Simulation summary

| crystal | case | theory | remark | result |
|---|---|---|---|---|
| amorphous In-Ga-O with In:Ga = 2:1 | O atom (neighbours Ga at 1.80 Å (which has 4 O), Ga at 1.82 Å (4 O), In at 2.20 Å (6 O); 2.54 Å from the defect) at an O vacancy (charge +2; the missing O was bonded to 1 In and 2 Ga; nearest metals Ga at 2.6 Å, In at 2.7 Å, In at 2.9 Å, Ga at 2.9 Å and Ga at 3.5 Å), broadening of 1 eV, energy axis shifted so the ZnO peak matches experiment | r2SCAN with half a core hole | not checked against measurements; a learned potential made the glass; includes a lasting rearrangement of the glass | oxygen K-edge photoabsorption cross section at peak 1 of 3 0.93 Mb; σ_abs at O K-edge peak 2 of 3 0.98 Mb; O K-edge absorption cross section at the 3rd of 3 peaks 1.15 Mb |
| amorphous InGaZnO4 of low density (5.24 g/cm³) | O atom (neighbours Ga at 1.85 Å (which has 4 O), Zn at 1.93 Å (4 O), In at 2.17 Å (6 O); 3.27 Å from the defect) at an O vacancy (charge 0; the missing O was bonded to 1 Ga and 2 Zn; nearest metals Ga at 1.6 Å, Zn at 1.7 Å, Zn at 2.1 Å, Zn at 2.9 Å and Ga at 3.0 Å), 1 eV broadening, energy scale calibrated to ZnO's measured peak | r2SCAN with a full core hole | not checked against measurements; a learned potential made the glass; includes a lasting rearrangement of the glass | oxygen K-edge photoabsorption cross section at peak 1 of 3 1.07 Mb; σ_abs at O K-edge peak 2 of 3 0.38 Mb; O K-edge absorption cross section at the 3rd of 3 peaks 0.40 Mb |
| amorphous In-Ga oxide (In:Ga = 1:2) | O atom (neighbours Ga at 1.84 Å (which has 4 O), Ga at 1.87 Å (5 O), Ga at 1.91 Å (4 O)), defect-free, quenched sample 8, 1 eV broadening, energy scale calibrated to ZnO's measured peak | r2SCAN with half a core hole | not checked against measurements; a learned potential made the glass | oxygen K-edge photoabsorption cross section at peak 1 of 2 1.54 Mb; σ_abs at O K-edge peak 2 of 2 0.45 Mb |